Calculated properties

1. Co1 Ga1 Hf1 Pd1 (space group F-43m, cubic): DFT-HSE06 calculated band gap 0.00 eV
2. Ca1 I3 In1 (space group P2_1/m, monoclinic): DFT-HSE06 calculated band gap 3.37 eV